DFT results

When 1L-HfOI2 in the NbOI2-type phase (initialized with a polar distortion and relaxed) is calculated with r2SCAN+rVV10 (remark: it has no polar well), the lattice parameter along the M–O–M chain direction is 3.957 Å, the lattice constant along the halogen-bridged axis is 8.160 Å and the metal dimerization d_long − d_short across the halogen bridges is 0.001 Å.